Crystal  Case  Method  Remark  Result
amorphous oxide with a metal composition of In:Ga:Zn = 3:2:1  O atom (bonded to 3 In and 1 Ga at 1.87 to 2.29 Å), melt-quench model no. 2, without defects  r2SCAN with semicore states  such values missed their lab check; a learned potential made the glass  ¹⁷O quadrupolar coupling constant C_Q 2.27 MHz
amorphous InGaZnO<sub>4</sub> generated with a cooling rate of 3 K/ps  O atom (bonded to 3 Ga at 1.84 to 1.89 Å), melt-quench model no. 7, without defects  HSE06 on r2SCAN geometries  such values missed their lab check; a learned potential made the glass  ¹⁷O quadrupolar coupling constant C_Q 5.24 MHz
amorphous oxide with a metal composition of In:Ga:Zn = 1:3:6  O atom (bonded to 1 Ga and 3 Zn at 1.84 to 2.39 Å), melt-quench model no. 1, without defects  r²SCAN  such values missed their lab check; a learned potential made the glass  ¹⁷O quadrupolar coupling constant C_Q 3.47 MHz; η<sub>Q</sub> 0.70
amorphous oxide with a metal composition of In:Ga:Zn = 5:1:3  O atom (bonded to 2 In and 2 Zn; to 3 In and 2 Zn without the defect; 3.24 Å from the defect) at an O vacancy (charge +2; the missing O was bonded to 1 In, 1 Ga and 2 Zn; nearest metals Zn at 2.0 Å, Zn at 2.3 Å, In at 2.6 Å, Ga at 2.9 Å and Ga at 3.2 Å)  HSE06 on r2SCAN geometries  such values missed their lab check; a learned potential made the glass; includes a lasting rearrangement of the glass  ¹⁷O quadrupolar coupling constant C_Q 1.94 MHz
amorphous oxide with a metal composition of In:Ga:Zn = 2:1:3  O atom (bonded to 1 In and 3 Zn; 3.25 Å from the defect) at an O vacancy holding two H (charge +2; as one H on metal and a hydroxyl; the missing O was bonded to 1 In and 2 Zn; nearest metals Zn at 1.9 Å, In at 2.2 Å, Zn at 2.4 Å, In at 3.1 Å and Zn at 3.6 Å)  r²SCAN  such values missed their lab check; a learned potential made the glass  ¹⁷O quadrupolar coupling constant C_Q 3.41 MHz; η<sub>Q</sub> 0.38
a-In-Zn-O (cation ratio In:Zn = 5:1)  O atom (bonded to 3 In and 1 Zn; 3.51 Å from the defect) at interstitial H (charge +1; as a hydroxyl; nearest metals Zn at 2.6 Å, In at 2.7 Å, Zn at 2.8 Å, In at 2.9 Å and In at 3.2 Å)  r²SCAN  such values missed their lab check; a learned potential made the glass  ¹⁷O quadrupolar coupling constant C_Q -1.96 MHz; η<sub>Q</sub> 0.60
amorphous In-Ga-Zn oxide (In:Ga:Zn = 5:1:6)  O atom (bonded to 1 Ga and 2 Zn at 1.85 to 1.99 Å), defect-free, quenched sample 2  HSE06 on r2SCAN geometries  such values missed their lab check; a learned potential made the glass; the sign means little, as η is near 1  ¹⁷O quadrupolar coupling constant C_Q -2.43 MHz
amorphous oxide with a metal composition of In:Ga:Zn = 1:3:2  O atom (of a hydroxyl; neighbours Ga at 1.96 Å (which has 5 O), Zn at 2.21 Å (5 O); H at 0.966 Å; 0.97 Å from the defect) at interstitial H (charge -1; as a hydroxyl; nearest metals Ga at 2.4 Å, Zn at 2.6 Å, In at 2.9 Å, Zn at 3.0 Å and Zn at 3.0 Å)  LAK on r2SCAN geometries  such values missed their lab check; a learned potential made the glass; metals trap two of the electrons, and in HSE06 such forms are almost never as stable as charge +1; includes a lasting rearrangement of the glass; the sign means little, as η is near 1  ¹⁷O quadrupolar coupling constant C_Q -7.42 MHz; η<sub>Q</sub> 0.88